Simulation summary

At the r²SCAN+D3(BJ) level, Sb5ScTe9 (No. 156) shows a hole conductivity effective mass (directional harmonic mean) of 0.149 m_e, a G_VRH of 19.85 GPa, a modulus of elasticity (Hill average) of 49.05 GPa, an elastic stiffness coefficient c11 of 75.14 GPa and an elastic stiffness coefficient c12 of 20.07 GPa.
According to TASK, CaIn2Te4 (No. 97) (biaxial ε∥ = -4.5%, (001) plane) has a hole conductivity effective mass (directional harmonic mean) of 0.446 m_e.